| Compound | Symmetry | System | Theory | Remark | Nuclear quadrupole coupling constant for niobium-93 [MHz] |
|---|---|---|---|---|---|
| monoclinic ZrO2 | P21/c | N on O's site next to Nb on Zr's site, charge +1, spin 1/2, on the O site with 3 Zr at a mean 2.09 Å, about C1 symmetry, nucleus: Nb with 6 O at 1.91 to 2.23 Å and 1 N at 2.02 Å, part of the defect, 2.02 Å from the atom with the most spin | DD-PBE0 on HSE06 geometries | not checked against measurements; this charge is never the stable one; the sign means little, as η is near 1 | 55.3 |
| monoclinic hafnium(IV) oxide | - | Sr–Nb complex (Sr_Hf–Nb_Hf), charge -2, spin 1/2, about C1 symmetry, nucleus: Nb with 7 O at 1.93 to 2.32 Å, part of the defect and with the most spin | DD-PBE0 on HSE06 geometries | not checked against measurements | -107 |